Computed values

Within LAK on r2SCAN geometries, a Ga atom (bonded to 4 O at 1.83 to 1.90 Å) in amorphous In-Ga-Zn-O (In:Ga:Zn = 1:4:1) (pristine structure from quench run 8) (remark: such values missed their lab check; a learned potential made the glass) is found to have a quadrupole interaction constant C_Q of the ⁷¹Ga nucleus of 12.0 MHz.